With r2SCAN meta-GGA, we obtain for hexagonal Pt₂MgCa in P6₃/mmc, #194 a formation enthalpy of -0.83 eV per atom.

Calculations on triclinic NSF in P1, #1 with r2SCAN+rVV10 yield a formation enthalpy of -0.50 eV per atom.